Simulation summary

Ru (ruthenium metal) (P63/mmc, no. 194), (01-14) surface, non-reconstructed, misoriented from the (0001) plane by LDA on rescaled PBEsol geometries (remark: not checked against measurements) -> surface formation energy 3.68 J/m^2